Simulation summary

PtFe<sub>2</sub>Mo [I-4m2] was studied in LDA, where its orbital magnetic moment of the most magnetic element equals 0.059 μB.
AlCoFe<sub>2</sub>C [P4/mmm] (at 1.5 GPa) was studied in r²SCAN (remark: doubtful), where its orbital magnetic moment of the most magnetic element equals 0.035 μB.
Within GGA-PBEsol, GaCuMn<sub>2</sub> [P4/mmm] is found to have an orbital magnetic moment of the most magnetic element of 0.011 μB.
RhPt<sub>2</sub>Fe [I-4m2] was studied in r²SCAN (remark: doubtful), where its orbital magnetic moment of the most magnetic element equals 0.065 μB.
B2 CoFe [Pm-3m] (+4.5% biaxial strain in the (110) plane) was studied in GGA-PBEsol, where its orbital magnetic moment of the most magnetic element equals 0.057 μB, its E<sub>strain</sub> equals 49.05 meV/atom and its avg. in-plane stress (+ = tension) equals 14.59 GPa.
FeNi2Ga [P4/mmm] (at 7.5 GPa) was studied in rVV10, where its orbital magnetic moment of the most magnetic element equals 0.081 μB.
CrMn2Co [Fm-3m] (+2.4% biaxial strain in the (110) plane) was studied in GGA-PBEsol (remark: doubtful), where its orbital magnetic moment of the most magnetic element equals 0.013 μB, its E<sub>strain</sub> equals 14.13 meV/atom and its avg. in-plane stress (+ = tension) equals 8.185 GPa.
Within LDA, SrCuMnGe2 [I-4m2] is found to have an orbital magnetic moment of the most magnetic element of 0.019 μB, a Poisson's ratio (Hill) of 0.251, a longitudinal sound velocity v<sub>l</sub> (polycrystalline) of 4.745 km s⁻¹, a transverse sound velocity v<sub>t</sub> of the polycrystalline aggregate of 2.736 km s⁻¹ and an elastic Debye temperature θ<sub>D</sub> of 347.4 K.